First-principles data

We ran vdW-DF2 on Mg2Cd3SSe4 in R3m, #160 ((0001) in-plane biaxial strain of -0.75%) and found that its theoretical smallest direct gap is 0.640 eV.